Calculated properties

exchange reaction WBr5(g) + AlH(CH3)2(g) → WHBr4(g) + Al(CH3)2Br(g) by CCSD(T)//ωB97X-D3(BJ) (remark: not checked against measurements; strong spin-orbit coupling is left out) → enthalpy change of the reaction at 298 K -92.8 kJ mol⁻¹
the gas-phase protolysis TaH3Cp2 + CH3CH2OH → TaH3(CH3CH2O)Cp + CpH by ωB97M-V//ωB97X-D3(BJ) (remark: this method missed its lab check on transition metals' reaction enthalpies) → enthalpy change of the reaction at 298 K 72.4 kJ mol⁻¹, Gibbs free energy of reaction at 100 °C and 1 bar 55.7 kJ mol⁻¹, Gibbs free energy of reaction at 200 °C and 1 bar 51.9 kJ mol⁻¹, Gibbs free energy of reaction at 300 °C and 1 bar 48.3 kJ mol⁻¹, Gibbs free energy of reaction at 400 °C and 1 bar 44.7 kJ mol⁻¹
gas-phase oxidative addition of CH4 to Pt(CH3)2(CO) to form PtH(CH3)3(CO) by CCSD(T)//ωB97X-D3(BJ) (remark: the same calculation in ωB97M-V missed its lab check on transition metals' reaction enthalpies; a species has a lower, rearranged form) → enthalpy change of the reaction at 298 K 116.3 kJ mol⁻¹
exchange reaction WH(O)F3(g) + SiH4(g) → WH2(O)F2(g) + SiH3F(g) by CCSD(T)//ωB97X-D3(BJ) (remark: not checked against measurements) → enthalpy change of the reaction at 298 K -13.3 kJ mol⁻¹
gas-phase reaction between CrO2Cl2 and BCl3 yielding the addition product CrO(BCl2O)Cl3 by PBE0-D3(BJ)//ωB97X-D3(BJ) (remark: not checked against measurements) → enthalpy change of the reaction at 298 K 44.1 kJ mol⁻¹
reaction of IrF6 with PH3 to form Ir(PH2)F5 and HF in the gas phase by r²SCAN-D4//ωB97X-D3(BJ) (remark: the same calculation in ωB97M-V missed its lab check on transition metals' reaction enthalpies; spin-contaminated; a ground state's spin is unsure; a species has a lower, rearranged form; strong spin-orbit coupling is left out) → enthalpy change of the reaction at 298 K -37.2 kJ mol⁻¹